Simulation summary

Q: What does r2SCAN+rVV10 give for ScO(NH₂) (No. 59)?
A: The mass per unit volume is 2.61 g cm⁻³, the decomposition energy ΔE_d (compound minus competing phases) is 12 meV per atom and the cohesive energy is 5.09 eV atom⁻¹.